| Formula | Space group | System | Functional | Remark | Result |
|---|---|---|---|---|---|
| calcium nickel nitride | P4/mmm, #123 | - | PBEsol | - | C13 35.26 GPa; C33 534.2 GPa; C44 30.82 GPa; polycrystalline Poisson's ratio ν (Hill average) 0.272; longitudinal sound speed in the polycrystalline material 6.655 km/s; transverse elastic wave velocity in the polycrystal 3.724 km/s |
| ε1-Cu3Ge | Pmmn | +1% biaxial strain in the (001) plane | BEEF-vdW | - | density of electronic states g(E) within roughly 0.2 eV on either side of the Fermi level 0.266 states/eV per atom |
| Cu2AuGaSe4 | I-42m | +1% biaxial strain in the (100) plane | PBEsol+DMFT | - | max. long-lived d moment (PM state) 0.016 μ_B; maximum equal-time d-shell moment 0.373 μ_B; quasiparticle mass enhancement 1/Z 1.004 |
| SnAuNi2 | Amm2, #38 | - | PBEsol | - | formation enthalpy -0.1 eV atom⁻¹ |
| C34H42N6NiS4 | P-1, #2 | - | HSE06+D3(BJ) | - | calculated Eg^dir 1.318 eV |
| FeMn5Pt6 | C2/m, #12 | on the lattice of Ni6Mn5Fe | HSE06 | doubtful: it relaxed to a cell whose proportions differ from the given one's by over 8% | magnetic moment 2.2 μB/atom |
| copper metavanadate | P-1, #2 | - | HSE06 | - | distance from V to its farthest first-shell neighbor 1.974 angstrom |
| SnPbHgMgTe4 | P2/m, #10 | - | AM05 | doubtful: it includes the strain energy of another functional's geometry | formation enthalpy -0.4 eV atom⁻¹ |
| Al4SrBaS8 | C222, #21 | -2% biaxial strain in the (100) plane | SG4 | - | average volume per atom 23 A^3/atom |
| Hf2GaAl3 | R-3m | - | r2SCAN+SOC | doubtful | density of electronic states g(E) within roughly 0.2 eV on either side of the Fermi level 0.244 states/eV per atom |
| zirconium diselenide | P4/nmm, #129 | on the lattice of PuSe2 | PBEsol+SOC | - | density of electronic states g(E) within roughly 0.2 eV on either side of the Fermi level 0.555 states/eV per atom |
| CuZnAs | P63mc | - | vdW-DF-cx | doubtful: it includes the strain energy of another functional's geometry | formation enthalpy 0.0 eV atom⁻¹ |
| CdH12TeO9 | R3, #146 | - | LDA | doubtful: it includes the strain energy of another functional's geometry | formation enthalpy -1.3 eV atom⁻¹ |
| C8H8N2S2 | C2/c, #15 | at 3 GPa | r2SCAN+rVV10 | - | calculated Eg^dir 1.470 eV |
| FeMn2As | F-43m, #216 | - | r2SCAN | doubtful | calculated Eg 0.0 eV |
| CuInSn2O6 | R3 | -4.5% uniaxial strain along [0001] | r2SCAN | - | average volume per atom 12 A^3/atom |